Calculated properties

1. IrSe2Br12 [C2/m]: r2SCAN+rVV10 mean Bader atomic volume of iridium 15.5 Å3, mean Bader atomic volume of selenium 16.9 Å3, mean Bader atomic volume of bromine 33.7 Å3
2. Au4Ga2Bi3 [C2/m]: r²SCAN mean Bader atomic volume of gold 24.3 Å3, mean Bader atomic volume of gallium 15.1 Å3, mean Bader atomic volume of bismuth 25.3 Å3